Simulation summary

[DFT-r2SCAN] Sr2Rh2Ga3 (C2/m), Co substituting for Rh, 1 in 8 (remark: doubtful: the cells may differ in a second way, such as a distortion that only some of them made, so their differences needn't come from the stated change): substitutional energy = 1.61 eV
[DFT-HSE06] post-perovskite MgSiO3, Nb at the Mg position (Nb_{Mg}), substituted fraction x = 1/12: substitutional energy = 5.11 eV
[MS-B86bl] tetragonal MnN (No. 139), Au at the Mn position (Au_{Mn}), substituted fraction x = 1/16 (remark: doubtful: it includes the strain energy of another functional's geometry): substitutional energy = 5.38 eV
[MACE-MPA-0 (machine-learned potential)] BaAg2SnSe3Te (P1), Hg substituting for Ag (site 1 of 2), 1 in 8: substitutional energy = 0.07 eV
[BEEF-vdW] tetragonal Hf3Co2Cu (No. 123), Fe at the Cu position (Fe_{Cu}), substituted fraction x = 1/4 (remark: doubtful: it includes the strain energy of another functional's geometry): substitutional energy = -0.64 eV
[optB88-vdW] hexagonal Ag2V3S6Te (No. 189), Zn at the Ag position (Zn_{Ag}), substituted fraction x = 1/6 (remark: doubtful: it includes the strain energy of another functional's geometry): substitutional energy = -0.26 eV
[PET-OMat-S (machine-learned potential)] trigonal HfZrSn2Se8 (No. 156), Sb at the Se position (Sb_{Se}) (site 7 of 8), substituted fraction x = 1/32 (remark: doubtful: it includes the strain energy of another functional's geometry): substitutional energy = 2.51 eV
[DFT-PBEsol] cubic AuIn2 (No. 225), Li at the Au position (Li_{Au}), substituted fraction x = 1/8: substitutional energy = 0.63 eV
[DFT-r2SCAN] trigonal Hf3Zr3VBi2 (No. 157), Ta at the Zr position (Ta_{Zr}), substituted fraction x = 1/9: substitutional energy = 1.53 eV
[r²SCAN+rVV10] D019 Mn3Ga, Hf at the Mn position (Hf_{Mn}), substituted fraction x = 1/18 (remark: not the ground state; doubtful: it includes the strain energy of another functional's geometry): substitutional energy = 1.05 eV
[DFT (LDA)] Pd2InSb (P-6m2), Si substituting for Sb, 1 in 8 (remark: doubtful: it includes the strain energy of another functional's geometry): substitutional energy = 0.29 eV
[DFT-PBEsol] monoclinic PdAgF4 (No. 15), Se at the F position (Se_{F}) (2-fold site), substituted fraction x = 1/16: substitutional energy = 0.71 eV
[vdW-DF2] trigonal Mg3IrGa3Ge2 (No. 157), Sb at the Ge position (Sb_{Ge}), substituted fraction x = 1/6 (remark: doubtful: it includes the strain energy of another functional's geometry): substitutional energy = -0.01 eV
[SevenNet-l3i5 (machine-learned potential)] GaS (R-3m), Hg substituting for Ga, 1 in 14 (remark: doubtful: it includes the strain energy of another functional's geometry): substitutional energy = 1.66 eV
[SevenNet-0 (machine-learned potential)] monoclinic Cd4Hg3Te7 (No. 5), Zn at the Cd position (Zn_{Cd}) (site 3 of 4), substituted fraction x = 1/8: substitutional energy = 0.03 eV
[DFT-HSE06] orthorhombic Y4AlS3 (No. 65), O at the S position (O_{S}) (site 2 of 2), substituted fraction x = 1/12: substitutional energy = -0.61 eV
[DFT-r2SCAN] double perovskite MgLa2GeO6, Zr at the La position (Zr_{La}), substituted fraction x = 1/6: substitutional energy = 3.54 eV
[DFT-r2SCAN] orthorhombic GeSiO4 (No. 47), F at the O position (F_{O}) (next to 3 Ge), substituted fraction x = 1/32 (remark: doubtful): substitutional energy = 2.84 eV
[AM05] Ba2BiTaO6 (R-3), Ir substituting for Ta, 1 in 4 (remark: doubtful: it includes the strain energy of another functional's geometry): substitutional energy = 8.41 eV
[DFT-r2SCAN] triclinic ZnGa4Al5 (No. 2), Si at the Ga position (Si_{Ga}) (site 2 of 2), substituted fraction x = 1/20: substitutional energy = 0.57 eV
[PET-OMAD-S (machine-learned potential)] tetragonal ZrIr2In (No. 139), Al at the In position (Al_{In}), substituted fraction x = 1/8: substitutional energy = -1.15 eV
[vdW-DF3-opt2] hexagonal Au9Ga2Bi (No. 191), Cd at the Ga position (Cd_{Ga}), substituted fraction x = 1/6 (remark: doubtful: it includes the strain energy of another functional's geometry): substitutional energy = 0.48 eV
[DFT-PBEsol] monoclinic In2Ga4PAs5 (No. 8), Al at the In position (Al_{In}) (next to 2 As and 2 P), substituted fraction x = 1/6: substitutional energy = -0.56 eV
[vdW-DF] rutile VO2 (P42/mnm), Lu substituting for V, 1 in 8 (remark: doubtful: it includes the strain energy of another functional's geometry): substitutional energy = -1.79 eV